Cu1 Mg4 Pt1 in I422, no. 97, (100) surface, 6.4 Å thick layer
functional: r²SCAN
vacuum work function: 3.23 eV

GeP (germanium phosphide), Se_P in a sheet, 1/24 substitution
functional: GGA-PBEsol
remark: doubtful
vacuum work function: 4.41 eV

V8Mo in I4/mmm, (101) surface, 8.5 Å film
functional: r2SCAN+SOC
vacuum work function: 3.88 eV

Ti3Nb2C4 in C2/m, (001) surface, 6.5 Å film
functional: N12
vacuum work function: 3.08 eV

C3 Hf2 V2 in C2/m, no. 12, (001) surface, 5.0 Å thick layer
functional: HSE06
vacuum work function: 3.92 eV

Au1 Bi1 Sr1 in F-43m, no. 216, (110) surface, 10.0 Å thick layer
functional: BEEF-vdW
vacuum work function: 3.23 eV

Nb1 S3 Te3 W2 in Cm, no. 8, sheet, thickness of 2 layers
functional: rev-vdW-DF2
remark: doubtful
vacuum work function: 4.99 eV

Au2InSn in Pmmn, (100) surface, 8.5 Å film
functional: HSE06
vacuum work function: 4.39 eV